Cr on C's site in 3C-SiC (F-43m) (charge +2, 2 unpaired electrons, Cr relaxed off the site, like an interstitial beside a vacancy) was studied in DFT (PBEsol) (remark: from a small supercell, whose images affect the defect strongly; the force constants are rough; sensitive to a small gap between the defect's levels), where its stretching force constant between Cr and C (the 2 nearest C among the neighbors of Cr and of its starting site) equals 8.6 eV/Å², its stretching force constant between Cr and C (the 3rd nearest C among the neighbors of Cr and of its starting site) equals 8.7 eV/Å², its stretching force constant between Cr and Si (the 2 nearest Si among the neighbors of Cr and of its starting site) equals 11.7 eV/Å², its stretching force constant between Cr and Si (the 3rd nearest Si among the neighbors of Cr and of its starting site) equals 10.8 eV/Å², its stretching force constant between Cr and Si (the 4th nearest Si among the neighbors of Cr and of its starting site) equals 7.3 eV/Å² and its stretching force constant between Cr and Si (the 5th to 6th nearest Si among the neighbors of Cr and of its starting site) equals 6.2 eV/Å².